First-principles data

N12 run on Ga8Te5Se3 (Pm) (remark: doubtful: it includes the strain energy of another functional's geometry) finished: formation energy = -0.41 eV per atom
GGA-PBEsol run on ZrAs (Fm-3m) finished: density of states within about 0.4 eV of the Fermi level = 0.512 states/eV per atom, highest zone-centre vibration of the computed cell = 242.2 cm⁻¹
r²SCAN run on tetragonal Ga₅IrZr (P4/mmm) finished: lattice constant a = 4.226 Å, lattice constant c = 6.686 Å
OFR2 run on Al8C3N4 (R-3m), Ta substituting for Al (next to 3 C), 1 in 24 finished: density of states within about 0.4 eV of the Fermi level = 0.117 states/eV per atom
GGA-PBEsol run on TiSb2P2 (Amm2) finished: volume = 20.9 Å³ per atom
r²SCAN run on cubic zinc dioxide (ZnO₂) (Pa3̄), (001) face, slab thickness = 7.3 Å finished: electron affinity = 3.03 eV
PBEsol+U run on (010) orthorhombic AgCoF₄ surface (Cmmm), slab thickness = 3.6 Å (remark: not the ground state) finished: electron affinity = 6.17 eV
GGA-PBEsol run on monoclinic Ag₂Cu₂₁Ir (P2/m) finished: density of states within about 0.4 eV of the Fermi level = 0.342 states/eV per atom, energy of mixing from AgCu7 and IrCu7 in the Pmmm structure = 5.837 meV/atom
r²SCAN run on (100) orthorhombic RhV surface (Cmmm), slab thickness = 8.6 Å finished: density of states within about 0.2 eV of the Fermi level = 1.061 states/eV per atom
vdW-DF3-opt1 run on LaCuO3 (Pbcm), (010) surface, 19.0 Å film (remark: doubtful: it includes the strain energy of another functional's geometry) finished: surface energy = 1.16 J/m²
SG4 run on (100) triclinic Au₄InSi surface (P1̄), slab thickness = 13.4 Å (remark: doubtful: it includes the strain energy of another functional's geometry) finished: surface energy = 0.73 J/m²
r²SCAN run on (100) tetragonal Ir₄Ru surface (I4/m), slab thickness = 9.0 Å finished: density of states within about 0.2 eV of the Fermi level = 1.180 states/eV per atom
rVV10 run on rhombohedral As₂MgSn₂ (R3̄m) (remark: without LO-TO splitting) finished: highest zone-center phonon = 189 cm⁻¹
HSE12s run on InGa2PAs2 (P3m1), neutral In vacancy (site 1 of 2), 36-atom cell (remark: doubtful: the moment doesn't fit the electron count, so bands are partly filled on this k-mesh) finished: computed gap between filled and empty levels = 0.000 eV, net spin moment of the cell = 0.531 μB, largest spin moment on one atom = 0.068 μB
LDA run on trigonal AlCo₂Si₂ (P3̄m1), arsenic atom occupying a silicon lattice site (As_Si), 1 out of 18 (remark: doubtful: it includes the strain energy of another functional's geometry) finished: substitution energy = 1.02 eV
GGA-PBEsol run on SnGeSeTe (R3m), (11-20) surface, 4.2 Å film finished: surface energy = 0.27 J/m²
r²SCAN run on cubic TaTiW₂ (F4̄3m), neutral tungsten vacancy (V_W) (next to 4 Ta and 4 W), supercell of 32 atoms finished: mean outward shift of the defect site's first shell of neighbours = -0.173 Å, largest shift of a host atom = 0.330 Å
GGA-PBEsol run on monoclinic Ba₆N₂P (C2/m) (remark: doubtful: it relaxed to a cell whose proportions differ from the given one's by over 8%) finished: volume = 37.8 Å³ per atom
rVV10 run on monoclinic F₂NiS₆ (C2/m), two-dimensional structure, 1L (remark: not the ground state) finished: formation energy = -0.47 eV per atom
HSEsol run on tetragonal InPt₆W (P4/mmm), neutral antisite indium on the platinum sublattice (In_Pt) (next to 4 In and 8 Pt), supercell of 32 atoms finished: density of states within about 0.4 eV of the Fermi level = 0.525 states/eV per atom
HSE06 run on triclinic Al₅As₄Ga₃P₄ (P1) finished: formation energy = -0.21 eV per atom
GGA-PBEsol run on Pd2AgCuIn (R3m), (11-20) surface, 7.2 Å film (remark: doubtful) finished: density of states within about 0.2 eV of the Fermi level = 0.510 states/eV per atom
MGGAC run on (100) tetragonal AgCl₂Cs surface, slab thickness = 5.0 Å finished: electron affinity = 2.29 eV
r²SCAN run on monoclinic CoPdTi₄ (P2/m) finished: density of states within about 0.4 eV of the Fermi level = 0.765 states/eV per atom
LDA run on (112̄0) rhombohedral CSi₈Sn surface (R3m), slab thickness = 3.8 Å finished: computed smallest direct gap = 0.682 eV
LDA run on (110) tetragonal Ag₄Al surface (I4/m), slab thickness = 4.5 Å finished: work function = 4.22 eV
PET-MAD-S 1.6 (machine-learned potential) run on Cs2Rb2Ag3AuS2Se2 (P1) finished: volume = 37.0 Å³ per atom
r²SCAN+rVV10 run on trigonal Mo₃NbSe₄Te₄ (P3m1), iron atom occupying a molybdenum lattice site (Fe_Mo) (next to 6 Te), x_Fe = 8.33% finished: density of states within about 0.4 eV of the Fermi level = 0.259 states/eV per atom, spin polarisation near the Fermi level = 15.88 %, largest spin moment on one atom = 2.645 μB
r²SCAN run on orthorhombic antimony oxysulfide (Sb₂OS₂) (Cmc2₁), (110) face, slab thickness = 11.1 Å (remark: doubtful: it includes the strain energy of another functional's geometry) finished: surface energy = 0.09 J/m²
HSEsol run on ZnGaNO (Pmc21) finished: volume = 11.4 Å³ per atom
r²SCAN+D3(BJ) run on 2H-tantalum(IV) selenide (P6₃/mmc), tin atom occupying a selenium lattice site (Sn_Se), 1 out of 16 finished: substitution energy = 2.43 eV
GGA-PBEsol run on tetragonal Fe₄Hf₅Nb (P4/mmm) finished: computed band gap = 0.00 eV